Computed values

reaction Ta(CH3NCH2)* → Ta* + CH3NCH2* on N-terminated ε-TaN(10-11) by rev-vdW-DF2 -> TS Ta···N distance (bond cleavage) 3.02 angstrom, magnitude of the TS imaginary frequency with the slab atoms held fixed 111 1/cm, q_Bader(ads) at the TS 0.07 e, ZPE correction to the forward barrier -0.03 eV